{"compound": "RhSb2Se8", "space_group": "P-1", "method": "revPBE", "remark": "doubtful: it includes the strain energy of another functional's geometry", "enthalpy of mixing ΔH_mix from the R-3 end members Rh3Se8 and Sb3Se8 [meV atom⁻¹]": 25.22}
{"compound": "Rh2SbSe8", "space_group": "P-1", "method": "DFT (PBE)", "remark": "doubtful: the cell and its end members may not have kept one structure", "enthalpy of mixing ΔH_mix from the R-3 end members Rh3Se8 and Sb3Se8 [meV atom⁻¹]": 28.69}